DFT results

1. κ-Fe3AlC (space group #221): AM05 (remark: doubtful) volume 10.0 Å³/atom
2. hexagonal B3V3N8 (space group #174), -3% [1-100] uniaxial strain: PET-MAD-S 1.6 (machine-learned potential) volume 9.5 Å³/atom
3. LaRu2Cd2B (space group P4/mmm): GGA-PBEsol volume 17.9 Å³/atom
4. rhombohedral MgCd4S5 (space group #160): GGA-PBE volume 25.5 Å³/atom